When an F atom (bonded to Mo; accepting an H bond from O) of intact adsorbed MoF6 on hydroxyl-terminated monoclinic HfO₂ (1̄11) (terminal OH: 2.3 nm⁻², bridging OH: 2.3 nm⁻², H₂O: 2.3 nm⁻²) (areal coverage of 0.76 per square nanometer) is calculated with PBEsol ΔSCF on r²SCAN+rVV10 geometries (remark: not checked against measurements; a bond of the surface opens; less sure, as electrons probably drifted into a level that the hole pulls down), the core-level F 1s binding-energy shift (relative to F bonded to Mo in gaseous MoF6) is -2.99 eV.

We ran rev-vdW-DF2 on the surface reaction HCOOH(ads) → HCO(ads) + OH(ads) on C₆H₆-covered Mo(110) (1.7 C₆H₆ per nm²) (cell cross-section 1.75 nm^2) and found that its C-O distance in the transition state (breaking bond) is 1.84 Å, its magnitude of the transition state's imaginary frequency (rigid slab) is 344 cm-1, its net Bader charge on the adsorbate in the transition state is -1.18 e and its zero-point correction to the forward barrier is -0.06 eV.

We ran rev-vdW-DF2 on the dissociation of adsorbed RhCl(CO)₂ into adsorbed Rh(CO)₂ and Cl on H-precovered Rh(211) (11.2 H atoms per nm²) (cell cross-section 1.07 nm^2) (remark: the barrier may be too high, as the path starts above the reactants' lowest state) and found that its Rh-Cl distance in the transition state (breaking bond) is 3.74 Å, its magnitude of the transition state's imaginary frequency (rigid slab) is 48 cm-1, its net Bader charge on the adsorbate in the transition state is -0.42 e and its zero-point correction to the forward barrier is 0.00 eV.

When the reaction cyclo[CCHCHCHCH]* → CHCHCHCHC* on Si/Ti-terminated C54-TiSi2(131) (axes a < b < c) is calculated with optB88-vdW//rev-vdW-DF2 (remark: the same calculation in rev-vdW-DF2 missed its lab check), the activation barrier from the adsorbed reactant is 1.72 eV.

We ran rev-vdW-DF2 on an ordered monolayer of the amine C8H19N (R-NH2 → RNH2*, R = octyl) on bare CoSi2(111), ending in a Si-Co-Si trilayer (remark: this kind of calculation missed its lab check; at one density or more, not every molecule is bonded to the surface) and found that its packing density with the lowest energy per molecule (out of 3.28, 4.1 and 5.47) is 3.28 molecules/nm².

We ran RPBE on r²SCAN geometries on Ge diffusing by the vacancy mechanism in AlSc (Pm3̄m, no. 221) (replacing aluminum, with an aluminum-site vacancy as its partner) (remark: the same calculation in r2SCAN missed its lab check; the whole cell distorts, so it may depend on the cell's size; an upper bound) and found that its activation energy of diffusion at a fixed vacancy concentration is 2.18 eV.

When a C atom (in CO; bonded to O, and to Pt of the surface) of the adsorbed product of the step Ru(dmbd)(CO)3 → Ru(dmbd)(CO)2* + CO* (dmbd = 2,3-dimethylbutadiene) on p(2×2)-O/Pt(111) (0.25 ML, fcc hollow) (areal coverage of 0.94 per square nanometer) is calculated with PBEsol ΔSCF on r²SCAN+rVV10 geometries (remark: its lab check passed, but had no case like this; the program warned about the relaxation's electronic state; the product may have lower forms), the core-level C 1s binding energy (from the Fermi level, calibrated to one measured line) is 286.66 eV.

We ran r2SCAN on MgZnO₂ in space group Pmc2₁ doped to 2.6×10²¹ cm⁻³ with Ce on the Mg sublattice (12.5% of sites) (ordered-alloy model without spin-orbit coupling, periodic arrangement of neutral dopant atoms, undoped bulk r2SCAN cell dimensions) (remark: the same calculation in HSE06 missed its lab check) and found that its calculated change in the band gap on doping (between the host-like band edges) is 0.090 eV.

When an O atom (bonded to 1 In and 3 Zn; 2.86 Å from the defect) at an O vacancy holding two H (charge +2; as one H on metal and a hydroxyl; the missing O was bonded to 2 In and 1 Zn; nearest metals Zn at 1.9 Å, In at 2.0 Å, In at 2.0 Å, In at 3.2 Å and Zn at 3.9 Å) in indium zinc oxide (amorphous, 1 In per 2 Zn) is calculated with r2SCAN (remark: such values missed their lab check; a learned potential made the glass; the sign means little, as η is near 1), the quadrupole coupling C_Q of ¹⁷O is -2.07 MHz and the field-gradient asymmetry η is 0.94.

We ran TASK on r²SCAN geometries on SiGe (F-43m) with V on 1.56% of the Si sites (3.7×10²⁰ cm⁻³) (ordered alloy, periodic array of neutral dopants, at the undoped r2SCAN lattice, no spin-orbit coupling) (remark: not checked against measurements) and found that its number of free holes per dopant is 1.

We ran RPBE//r²SCAN+rVV10 on the etch step (*O)SiF3 + HF(g) + NH3(g) → *OH + NH3(g) + SiF4(g) (HF breaking the last Si-O back bond, with NH3 as the proton's relay; once the site has reacted with 2 HF) on hydroxylated α-quartz SiO₂(101̄0) with 7.6 vicinal silanols nm⁻² (supercell cross-section 1.31 nm²) (remark: not checked against measurements; a proton is already shared or passed in the adsorbed state) and found that its co-adsorption energy of both molecules before reaction (negative if bound) is -0.86 eV.

When Al in place of Ni at the Σ3 (111)[11̄0] symmetric tilt boundary of CaF2-structure NiSi₂ (Γ = 1/0.88 atoms/nm²) is calculated with PBEsol (remark: not checked against measurements; the solute relaxes over 1 Å off that site), the segregation energy from a substitutional site in bulk NiSi2 (negative if bound) (most stable site) is -1.60 eV.

We ran DD-PBE0 on HSE06 geometries on Zr-site Sc paired with O-site N in monoclinic zirconium oxide (charge +1, spin 1/2, on the O site with 3 Zr at a mean 2.09 Å, about C1 symmetry, nucleus: O with 2 Zr at 2.03 to 2.12 Å and 1 Sc at 2.12 Å, 2.65 Å from the atom with the most spin) and found that its isotropic ¹⁷O hyperfine coupling a is -4.50 MHz, its axial ¹⁷O hyperfine coupling b (A∥ = a + 2b) is -3.64 MHz, its quadrupole coupling eQVzz/h of ¹⁷O is 0.22 MHz and its net spin on the atom (in its Voronoi cell) is 0.023 electrons.

When a Ge dangling bond (backed by two Si and one Ge) near the interface of SiO2 on relaxed Si0.25Ge0.75(001) (0.9 Å into the Si0.25Ge0.75 from interface 1, total charge 0, reaction: Ge-H + H2O → Ge-OH + H2) is calculated with r²SCAN+rVV10 (remark: one path at one site in one model; an end point may not be fully relaxed; the products have a lower arrangement; not checked against measurements), the energy of the final state relative to the neutral passivated site alone and H2O in the gas is 0.44 eV.

When the wet-etch step in which HF in water breaks the Si-O bond of the SiO₂ cluster model Si(OH)₂F-OSiH₃ (1 extra explicit H2O, etchant concentration 1 mol/L, stepwise via adduct) is calculated with PBE0-D3(BJ)/SMD//B3LYP-D4 (remark: this method missed its lab check), the Gibbs energy of the reactant complex relative to the separated reactants (25 °C) is 16.9 kJ/mol, the Gibbs energy of the first transition state relative to the separated reactants (Si-F forms and 2 H transfers, 25 °C) is 59.1 kJ/mol, the Gibbs energy of the first intermediate relative to the separated reactants (adduct, 25 °C) is 21.2 kJ/mol, the Gibbs energy of the second transition state relative to the separated reactants (2 H transfers, 25 °C) is 59.0 kJ/mol, the Gibbs energy of the second intermediate relative to the separated reactants (adduct, 25 °C) is 38.5 kJ/mol and the Gibbs energy of the product complex relative to the separated reactants (25 °C) is 8.1 kJ/mol.

When Ge-site P paired with Ge-site Hf in alpha-quartz germanium oxide (P3₁21, no. 152) (q = 0, S = 1/2, approximately C1 symmetry) is calculated with HSE06 (remark: this charge is never the stable one), the net spin on all the Ge atoms is 0.56 electrons, the net spin on all the Hf atoms is 0.01 electrons, the net spin on all the O atoms is 0.44 electrons and the net spin on all the P atoms is 0.00 electrons.